First-principles data

TaTiCN (space group #123)
functional: DFT (LDA)
volume: 10.0 Å³ per atom

CsNiW2O8 (space group P-3m1)
functional: PBE+U
lattice constant a: 5.877 Å
lattice constant c: 8.196 Å

ZrTi3Si4 (space group #9)
functional: PET-MAD-S 1.6 (machine-learned potential)
remark: without LO-TO splitting
top optical phonon: 469 cm⁻¹

Au2BrF (space group #109)
functional: r²SCAN+D3(BJ)-ATM
lowest optical phonon at the zone centre (negative if imaginary): 47.65 cm⁻¹

In2SeS, two-dimensional (2D) nanosheet, -1.2% biaxial strain in its plane
functional: DFT-PBEsol
energy relative to the unstrained cell: 3.002 meV/atom
mean in-plane stress, positive in tension: -0.973 N/m

Ag2Cu3Al3 (space group #12), at 2 GPa
functional: DFT (r2SCAN)
density of states within about 0.2 eV of the Fermi level: 0.214 states/eV per atom

WCoGe (space group P-62m), on the lattice of WPdGe
functional: DFT-PBE
density of states within about 0.2 eV of the Fermi level: 0.948 states/eV per atom
spin polarisation near the Fermi level: -24.61 %
largest spin moment on one atom: 0.989 μB

NbW (space group Pm-3m)
functional: DFT-PBE
energy of formation: -0.04 eV per atom

Ba2SeS (space group #123), +2.4% biaxial strain in the (001) plane
functional: B3PW91
computed band gap: 3.38 eV

cubic perovskite CaVO3, at 2.5 GPa
functional: DFT-PBEsol
net moment: 0.06 μB per atom

Pd4S (space group P-421c)
functional: AM05
computed band gap: 0.00 eV

CoIrCl6, two-dimensional (2D) nanosheet, +2.25% biaxial strain in its plane
functional: PET-OMAD-S (machine-learned potential)
energy relative to the unstrained cell: 7.193 meV/atom
mean in-plane stress, positive in tension: 1.325 N/m

Mg4VN4 (space group P-43m), -1.2% biaxial strain in the (110) plane
functional: LAK
density of states within about 0.2 eV of the Fermi level: 0.284 states/eV per atom
spin polarisation near the Fermi level: 100 %
largest spin moment on one atom: 1.096 μB

Cs3K3O2Br2 (space group Fmmm)
functional: SevenNet-0+D3(BJ) (machine-learned potential)
bulk modulus: 20 GPa

Ge2Y2Te5 (space group #164), +1.5% biaxial strain in the (0001) plane
functional: DFT (LDA)
volume: 30.0 Å³ per atom

W2AlN (space group #194), -1% biaxial strain in the (11-20) plane
functional: DFT-PBE
density of states within about 0.2 eV of the Fermi level: 0.532 states/eV per atom
energy relative to the unstrained cell: 3.592 meV/atom
mean in-plane stress, positive in tension: -3.504 GPa